At the r2SCAN on r2SCAN+rVV10 geometries level, a surface Mo atom (bonded to 10 Mo, and to 3 C of the adsorbate; 0.2 Å above the adsorbate-free surface's top heavy atom) beside intact adsorbed hexafluorobutadiene on bare Mo(110) slab (areal coverage of 0.89 per square nanometer) (remark: at best metastable, as a reacted form is lower) shows a Bader charge on Mo in the ground state of 0.40 e and an atoms-in-molecules (AIM) charge on Mo with the core vacancy present and its charge counted of -0.07 e.